We ran BLYP on Sc₃HfZn₄ in P4/mmm and found that its formation energy is -0.33 eV/atom. When β-mercuric sulfide (+3.6% uniaxial strain along [110], other dimensions held) is calculated with HLE16, the median energy of the optical transitions is 3.530 eV. We ran DFT-r2SCAN on Mg₃S₂Te in Immm and found that its volume is 20.5 Å³/atom. We ran DFT-PBEsol on cesium monoantimonide (CsSb) in P2₁/c and found that its hole mass (harmonic mean over directions) is 0.478 m_e.